Formula  Symmetry  System  Method  Remark  Result
amorphous Si2N2O with surface concentrations [NH2] = 1.7 nm⁻², [OH] = 3.4 nm⁻² and [NH] = 3.4 nm⁻²  -  etch step (*N)(*O)2Si(OH) + H2O(g) → (*N)(*O)Si(OH)2 + *OH (H2O breaking the Si-O back bond), at the Si that starts bonded to O at 1.62, O at 1.63, O at 1.63 and N at 1.71 Å, whose 1.63 Å bond breaks, 1.18 nm² cell  r2SCAN+rVV10  its edge-sharing tetrahedra may be unusually reactive; one patch of a glass that a learned potential made; one site of one small amorphous model; the surface is metastable, as it has a lower form  zero-point energy correction to the reaction energy relative to the separated reactants 0.09 eV
clean ZrN(100) surface  -  ordered monolayer of the phosphonic acid C18H39O3P (R-PO(OH)2 → RPO3H* + ½ H2, R = octadecyl), 3.18 molecules per nm², 1 per cell  rev-vdW-DF2  not checked against measurements  reaction energy per molecule relative to the uncoated surface and gas-phase molecules (negative = favorable) -5.24 eV; monolayer formation energy per unit area from the uncoated surface and the gas (negative if favourable) -16.7 eV/nm²; bare-surface work function Φ0 2.73 eV
monoclinic hafnium oxide  P21/c, No. 14  Y_Hf-V_O complex, on the O site with 3 Hf neighbours at a mean 2.08 Å, net spin 0 μB at charge +1 and 1 μB at charge 0, in a metastable form at charge 0  DD-r2SCAN  the host also self-traps holes; such values missed their lab check  vertical transition energy for radiative hole capture, initial charge state 0 2.99 eV; vertical excitation energy from the VBM to the defect level, initial charge state +1 5.69 eV
cubic Y2O3  Ia-3  Ge on Y's site next to a vacancy of O, charge -2, spin 1/2, on the Y site with 6 O at a mean 2.28 Å, about C1 symmetry, nucleus: O with 1 Ge at 1.93 Å and 3 Y at 2.23 to 2.34 Å, 1.93 Å from the atom with the most spin  HSE06 hybrid DFT  -  atomic p spin population ρp (PAW sphere) 0.031 electrons